Task: estimate the PBEsol+DMFT result for Sc2NiBi intermetallic (Amm2, No. 38).
Answer: largest long-lived d-shell local moment in the paramagnetic state 0.050 μB, largest equal-time local magnetic moment of any d shell 1.009 μB and effective mass enhancement 1.085

Q: What does PBEsol give for CsVS2 (cesium vanadium sulfide) (C2/c, No. 15) (-3% uniaxial strain along [010], other dimensions held) (remark: without LO-TO splitting)?
A: The highest-frequency Γ mode without LO–TO splitting is 472 cm-1.

Task: estimate the PET-MAD-S 1.6+D3(BJ) (machine-learned potential) result for Al4PAs3 (P-4m2, No. 115) (remark: without LO-TO splitting).
Answer: highest-frequency Γ mode without LO–TO splitting 443 cm-1

Q: What does HSE06 give for Li2CdSnTe3Se (Cm, No. 8)?
A: The average distance between Te and its 4 nearest neighbours is 2.775 angstrom and the average distance between Se and its 4 nearest neighbours is 2.583 angstrom.

Q: What does SevenNet-0 (machine-learned potential) give for CdRuNiPb intermetallic (F-43m, No. 216)?
A: The enthalpy of formation is 0.25 eV atom⁻¹.

Q: What does r2SCAN+SOC give for CuAuSn intermetallic (I4/mmm, No. 139) (+1% biaxial strain in the (001) plane)?
A: The electronic density of states near the Fermi level (within about 0.2 eV) is 0.288 states/eV per atom, the strain energy is 1.289 meV/atom and the average in-plane normal stress (+ tensile, − compressive) is 0.986 GPa.

Task: estimate the SevenNet-l3i5 (machine-learned potential) result for CdZnGe2Sb4 (I-4, No. 82).
Answer: G_VRH 10.78 GPa, E_VRH 29.40 GPa, elastic constant C11 47.77 GPa, elastic constant C12 31.87 GPa, elastic constant C13 30.11 GPa and elastic constant C33 45.55 GPa

Q: What does HSE06 give for BSe (R-3m, No. 166)?
A: The calculated minimum direct band gap is 3.936 eV.

Q: What does PBEsol give for NaTl2AlF6 (Fm-3m) (remark: without LO-TO splitting)?
A: The highest-frequency Γ mode without LO–TO splitting is 550 cm-1.

Q: What does EV93 give for Be4Si3CN8 (C2, No. 5) (-3.6% uniaxial strain along [001])?
A: The calculated Eg is 3.86 eV.

Q: What does HSE06 give for Ba4CaTe5 (barium calcium telluride) (R-3m, No. 166) (remark: doubtful: it includes the strain energy of another functional's geometry)?
A: The enthalpy of formation is -1.99 eV atom⁻¹.

Task: estimate the HSE06 result for Cd4SSeTe2 (R3m, No. 160) (+1% biaxial strain in the (0001) plane).
Answer: calculated minimum direct band gap 0.955 eV, strain energy 1.525 meV/atom and average in-plane normal stress (+ tensile, − compressive) 0.779 GPa

Task: estimate the LDA result for Ir4Ni (R-3m) (-3% biaxial strain in the (0001) plane).
Answer: electronic density of states near the Fermi level (within about 0.2 eV) 1.154 states/eV per atom

Q: What does r2SCAN give for In3GaN3Sb (R3m, No. 160)?
A: The electronic density of states near the Fermi level (within about 0.2 eV) is 0.142 states/eV per atom.

Q: What does HSE06 give for Sc2CuAl intermetallic (P4/mmm, No. 123)?
A: The calculated Eg is 0.00 eV.

Task: estimate the LDA result for Pd2PtSe6 (palladium platinum selenide) (R-3, No. 148).
Answer: electronic density of states near the Fermi level (within about 0.4 eV) 0.383 states/eV per atom

Q: What does HSE06 give for Zr4AgCu intermetallic (P4/mmm, No. 123)?
A: The V/N is 20.5 Å³/atom.

Task: estimate the r2SCAN result for In3BP4 (P-4m2, No. 115).
Answer: mh* (harmonic average over directions) 0.180 m0

Task: estimate the HSE06 result for Rb2Ag2HfS4 (rubidium silver hafnium sulfide) (C222, No. 21).
Answer: lowest Γ-point phonon frequency excluding acoustic modes (imaginary reported as negative) 16.75 cm-1

Q: What does r2SCAN give for Ag3Te2 (P-3m1)?
A: The V/N is 24.6 Å³/atom.

Q: What does HSE06 give for NiPtPd8Bi2 (C2/m) (at 1.5 GPa)?
A: The calculated Eg is 0.00 eV.

Task: estimate the GW (G₀W₀@r2SCAN) result for CuAl2AsS2 (I-4m2, No. 119).
Answer: calculated Eg 1.73 eV

Q: What does PET-OMAD-S (machine-learned potential) give for Au3TaSe4 (P-43m) (remark: without LO-TO splitting)?
A: The highest-frequency Γ mode without LO–TO splitting is 240 cm-1.

Q: What does HSE06 give for TaPtGa (F-43m)?
A: The calculated Eg is 1.65 eV.

Task: estimate the optB88-vdW result for t-LaVO4.
Answer: enthalpy of formation -3.35 eV atom⁻¹

Q: What does LDA give for RuWO4 (ruthenium tungsten oxide) (I41md, No. 109)?
A: The enthalpy of formation is -2.12 eV atom⁻¹.

Q: What does HSE06+D3 give for Hf2S3Se (Pm, No. 6)?
A: The lattice constant a is 6.119 angstrom, the cell parameter along the b axis is 3.646 angstrom, the cell parameter along the c axis is 6.309 angstrom, the mass density is 6.278 g/cc, the average nearest-neighbour interatomic distance is 2.551 angstrom and the β angle of the conventional unit cell is 90.13 °.

Q: What does r2SCAN50 give for 2H-GaS?
A: The calculated Eg is 4.62 eV.
Measurements on GaS (P63/mmc) find a band gap of 2.53 eV.

Q: What does r2SCAN give for ZrTiPt intermetallic (Imma, No. 74)?
A: The electronic density of states near the Fermi level (within about 0.2 eV) is 0.848 states/eV per atom, the orientationally averaged unscreened plasma frequency is 3.265 eV and the direction-averaged ρλ is 14.54 10⁻¹⁶ Ω m².

Q: What does PBEsol give for Ca2PCl (R-3m)?
A: The Debye temperature from elastic constants is 350.9 K.

Q: What does PBEsol give for Mg2Sb3As (C2, No. 5)?
A: The enthalpy of formation is -0.19 eV atom⁻¹.

Q: What does r2SCAN+D3(BJ) give for Ag2ZrCl6 (silver zirconium chloride) (R-3, No. 148) (-2% biaxial strain in the (0001) plane)?
A: The lowest Γ-point phonon frequency excluding acoustic modes (imaginary reported as negative) is 36.49 cm-1.